* Mg adatom (single atom) on defect-free freestanding graphene, at the energy maximum along the penetration reaction coordinate: r²SCAN+rVV10 distance from the sheet's mid-plane 0.89 Å, Bader charge of Mg 1.66 e, Hirshfeld moment of Mg 0.00 μB, net spin moment 0 μB, shortest Mg-C distance 1.97 Å, deformation energy of the sheet 13.33 eV
* H-terminated Si(110) (one H per surface Si atom), etch step (*Si)(*SiH)2Si(OH) + H2O2(g) → (*SiH)2Si(OH)2 + *Si(OH) (H2O2 breaking the Si-Si back bond), computational cell spanning 1.25 nm² in the surface plane: r²SCAN+rVV10 (remark: its k-points omit Γ, so the gap may be too wide) highest occupied level of the slab (before the step, relative to vacuum) -5.38 eV, lowest unoccupied level of the slab (before the step, relative to vacuum) -3.31 eV, highest occupied level of the slab (after the step, with any gaseous product gone, relative to vacuum) -5.16 eV, lowest unoccupied level of the slab (after the step, with any gaseous product gone, relative to vacuum) -3.07 eV
* dissociation of adsorbed SiH2Br into SiH2* and Br* on Si-terminated Mo3Si(110): RPBE//rev-vdW-DF2 activation barrier from the adsorbed reactant 0.08 eV
* gas-phase dissociation PhEt → CH2Ph + CH3, parent molecule: ethylbenzene: PBE0-D3(BJ)//ωB97X-D3(BJ) (remark: not checked against measurements) bond dissociation energy at 0 K 3.19 eV